| Crystal | Space group | Case | Method | Remark | Result |
|---|---|---|---|---|---|
| RbLiTeCl6 | P312 | neutral Cl vacancy, 27-atom cell | HSE06 | - | computed max. energy gap near EF 1.728 eV; computed energy gap between occupied and unoccupied states 1.728 eV; net spin magnetization integrated over the cell 1 μ_B; largest on-site spin moment 0.387 μ_B |
| PdAuAgIn | P4₂/mmc | neutral In vacancy, 32-site supercell, all Δμ = 0 relative to the elemental phases | PET-OMAD-S (machine-learned potential) | - | E_f 1.63 eV |
| Sc₃HfCu₂ | P4/mmm | - | HSE06 | - | density of states N(E) averaged over approximately EF ± 0.4 eV 0.711 states/eV per atom |
| Hf3ZrPd2 | P4mm | (110) surface, 9.3 Å film | PBEsol | - | work function 3.92 eV |
| zircon-type ZrSiO₄ | - | H at the O position, substitution level 1/24 | PBEsol | - | substitution energy 6.43 eV |
| Ta8Sn | I4/mmm | (110) surface, 20.8 Å film | r2SCAN | - | work function 4.93 eV |
| Ba5Sr2 | R-3m | (11-20) surface, 3.4 Å film | BEEF-vdW | - | work function 2.38 eV |
| TaPd₂ | Fmmm | - | r2SCAN | - | bulk elastic modulus 225 GPa |
| BaGe2As2 | P42mc | Se substituting for As, 1 in 16 | r2SCAN | - | a 7.868 Å; c 8.677 Å; ⟨d⟩ from the doped site to its 2 NNs 2.506 Å; relative change in volume per atom -0.137 % |
| α-Cs₂CdI₄ | - | Ca at the Cd position, substitution level 1/4 | r2SCAN | - | substitution energy -2.64 eV |
| Cd₄HgTe₅(100) surface | I4̄m2 | 6.9-Å-thick slab | HSE06 | - | E_vac − E_VBM 5.62 eV |
| Hf₂ZrVN₄ | R3m | - | PBEsol | - | volume 10.8 Å³/atom |
| TaAuZn₂ | Cmmm | - | AM05 | - | density of states N(E) averaged over approximately EF ± 0.4 eV 0.375 states/eV per atom |
| alpha-GeSe | Pnma | Cu at the Ge position, substitution level 1/16 | r2SCAN+rVV10 | - | substitution energy 0.65 eV |
| Cd₅HgS₂Se₄ | P3 | Ag at the Cd position (next to 1 S and 3 Se), substitution level 1/15 | HSE06 | doubtful | net spin magnetization integrated over the cell 1 μ_B |
| Ba₂Pd₄SbBi₃ | C222 | Ge at the Bi position (4-fold site), substitution level 1/9 | r2SCAN | - | a 6.877 Å; unit-cell parameter b 6.900 Å; c 10.80 Å; ⟨d⟩ from the doped site to its 4 NNs 2.522 Å; relative change in volume per atom -1.741 % |
| TiTa₂NbC₄ | P4mm | - | PBEsol | - | density of states N(E) averaged over approximately EF ± 0.2 eV 0.335 states/eV per atom; Hill shear modulus 222.6 GPa; isotropic Young's modulus in the Voigt–Reuss–Hill (VRH) scheme 541.6 GPa; elastic modulus C11 604.2 GPa; elastic modulus C12 227.0 GPa; elastic modulus C13 127.8 GPa |
| CaAl₂O₄ | P2₁/m | Pb at the Ca position, substitution level 1/4 | DD-r2SCANH | - | computed max. energy gap near EF 6.725 eV; computed energy gap between occupied and unoccupied states 6.725 eV |
| YSc2InN4 | Imma | Hg substituting for In, 1 in 4 | HSE06 | doubtful: the moment doesn't fit the electron count, so bands are partly filled on this k-mesh | computed max. energy gap near EF 1.188 eV; computed energy gap between occupied and unoccupied states 0.000 eV; net spin magnetization integrated over the cell 0.750 μ_B; largest on-site spin moment 0.115 μ_B |
| NiGeP₃ | Cc | neutral Ni vacancy, 30-site supercell, all Δμ = 0 relative to the elemental phases | HSE06 | doubtful: it includes the strain energy of another functional's geometry | E_f 2.02 eV |
| Ti2MoSi2 | P4/mbm | Cr substituting for Mo, 1 in 6 | r2SCAN+rVV10 | - | substitution energy 0.91 eV |
| Ba₅SrLa₂In₈ | I4/mmm | - | WC | doubtful: it includes the strain energy of another functional's geometry | ΔHf -0.51 eV atom⁻¹ |
| TaW4S8Se2 | P1 | P substituting for Se (site 2 of 2), 1 in 4 | LDA | doubtful: the average over energy may be far from the value at the Fermi level itself, and can even change the other way | density of states N(E) averaged over approximately EF ± 0.4 eV 0.302 states/eV per atom |
| Pt₃PdSe₈ | - | neutral Pt on the Pd site in a sheet, 48-site supercell, all Δμ = 0 relative to the elemental phases | MS1 | doubtful: it includes the strain energy of another functional's geometry | E_f -0.32 eV |